Mg-La-Co compound MgLa2Co2 (P4/mbm), Rh_Co defect, 1 out of 12 / HSE06 (remark: doubtful: the cells may be in different spin or electronic states, so their differences needn't come from the stated change) / substitutional energy: -12.17 eV
fcc iridium / r²SCAN / lattice parameter along the a axis: 3.853 Å [measured: a = 3.839 Å (fcc, synthetic)]
Rh3Co5 (P2/m) / PBEsol / volume per atom: 11.8 A^3/atom
PbSnS2 (lead tin sulfide) (C2/m), (010) surface, 12.3 Å thick film / HSE06 (remark: doubtful: it includes the strain energy of another functional's geometry) / surface formation energy: 0.11 J/m2
Sr3Ti2SnO9 (strontium titanium tin oxide) (P-3m1), Hf_Ti defect, 1 out of 4 / TASK / calculated largest gap near EF: 3.405 eV / calculated gap between the highest occupied and lowest unoccupied levels: 3.405 eV
BaAgAsTe3 (P2_1/m) / PET-OMAD-S (machine-learned potential) / E_f: -0.57 eV atom⁻¹
θ-alumina, Re_Al defect (4-fold site), dopant: Re, 12.5% / v2-sregTM / calculated gap between the highest occupied and lowest unoccupied levels: 0.997 eV
In4Al2P3As3 (P3m1), Si_Al defect (site 1 of 2), 1 out of 8 / HSE06 / calculated gap between the highest occupied and lowest unoccupied levels: 0.000 eV
2H-WSe2 (P63/mmc) / GW (G0W0@r2SCAN) / calculated largest gap near EF: 1.374 eV / calculated gap between the highest occupied and lowest unoccupied levels: 1.374 eV [measured: band gap 1.22 eV (indirect)]
Co-Ni compound Co4Ni3 (Immm), (100) surface, 4.9 Å thick film / r2SCAN+rVV10 (remark: doubtful: it includes the strain energy of another functional's geometry) / surface formation energy: 2.86 J/m2
calcium titanate (CaTiO3) (R-3) / MGGAC / calculated minimum direct energy gap: 4.461 eV [measured: CaTiO3 (orthorhombic perovskite, Pnma): smallest direct gap 3.5 eV (Gamma-Gamma, approximate)]
Pt3TeS4Se (R3) / r2SCAN+D3(BJ) / calculated electronic band gap: 0.26 eV